DFT results

ScNi5 [F-43m, #216] (under biaxial strain of +0.8% in the (111) plane) was studied in GGA-PBEsol, where its softest optical mode frequency at q = 0 (negative if unstable) equals 97.65 1/cm.

Within GGA-PBEsol, Ba2CN2Br2 [C2/m, #12] is found to have an average high-frequency dielectric constant of 3.503 and a zero-frequency electronic refractive index (directional average) of 1.872.

GdSnN [P4/nmm] (at 1 GPa) was studied in MACE-MPA-0 (machine-learned potential), where its average volume per atom equals 21.6 Å³/atom.

Within TASK, SnPtO4 [I41md, #109] is found to have a hole effective mass (harmonic mean over directions) of 2.129 m_e.